Computed values

Formula, Space group, System, Functional, Remark, Result
B2 AlRu, No. 221, under 6 GPa pressure, PBE, -, density of states within about 0.2 eV of the Fermi level 0.787 states/eV per atom; mean Fermi velocity 5.594 10⁵ m/s
Pd₃Y, No. 221, using the YAl₃ cell parameters, LDA, -, density of states within about 0.2 eV of the Fermi level 0.524 states/eV per atom; mean Fermi velocity 4.294 10⁵ m/s
Mo₃VP₄, No. 25, under uniaxial strain of +1% in the [001] direction, PBE, -, "density of states within about 0.2 eV of the Fermi level 0.568 states/eV per atom; energy relative to the unstrained cell 1.091 meV/atom; uniaxial stress, positive in tension 2.441 GPa"
GaAgSSe, -, 2D sheet, PBE, -, density of states within about 0.2 eV of the Fermi level 0.645 states/eV per atom
VZrHfTe₆, No. 156, under uniaxial strain of +1.5% in the [11̄00] direction, PBE, -, density of states within about 0.2 eV of the Fermi level 0.480 states/eV per atom; spin polarisation near the Fermi level 42.65 %; largest spin moment on one atom 1.929 μB
CrMoN2, P-3m1, -, PBE, -, density of states within about 0.2 eV of the Fermi level 0.655 states/eV per atom; mean Fermi velocity 4.519 10⁵ m/s
FeCuK₂F₆, No. 123, -, MS2, -, density of states within about 0.2 eV of the Fermi level 0.257 states/eV per atom; spin polarisation near the Fermi level -21.56 %; largest spin moment on one atom 1.624 μB
CoNiSi4, R-3m, +1% biaxial strain in the (0001) plane, LDA, -, "density of states within about 0.2 eV of the Fermi level 0.187 states/eV per atom; energy relative to the unstrained cell 3.018 meV/atom; mean in-plane stress, positive in tension 3.742 GPa"
Sn₆CO, No. 149, -, PBEsol, -, density of states within about 0.2 eV of the Fermi level 0.491 states/eV per atom
Al₂CuCGe, No. 156, -, WC, -, density of states within about 0.2 eV of the Fermi level 0.246 states/eV per atom
ordered Sn₀.₆Ge₀.₁Si₀.₃, No. 8, -, PBEsol, doubtful, density of states within about 0.2 eV of the Fermi level 0.057 states/eV per atom
SnNiCu₂, No. 38, -2% isotropic strain within the (001) plane, PBE, -, density of states within about 0.2 eV of the Fermi level 0.439 states/eV per atom
VS₂, -, "2D sheet, uniaxial strain εyy = -3%, y in-plane and ⊥ shortest lattice vector", LDA, -, density of states within about 0.2 eV of the Fermi level 0.809 states/eV per atom; spin polarisation near the Fermi level -7.97 %; largest spin moment on one atom 0.426 μB
Cu₄TlSe₃, No. 123, -, SCAN, -, density of states within about 0.2 eV of the Fermi level 0.325 states/eV per atom
Hg3Bi2, Pn-3m, -, PBE, doubtful, density of states within about 0.2 eV of the Fermi level 0.568 states/eV per atom
CuGa, No. 156, -, r2SCAN, -, density of states within about 0.2 eV of the Fermi level 0.310 states/eV per atom